Task: estimate the HSE06 result for H at the Se position in 2H-molybdenum(IV) selenide (remark: this charge state isn't settled).
Answer: nearest-neighbor H-Mo distance (charge state -2) 1.97 Å and Δr(H) from the lattice site, q = -2 0.77 Å

Q: What does r2SCAN give for H at the Si position in C40 moly disilicide (remark: this charge state isn't settled)?
A: The nearest-neighbor H-Mo distance (charge state -3) is 1.86 Å and the Δr(H) from the lattice site, q = -3 is 1.16 Å.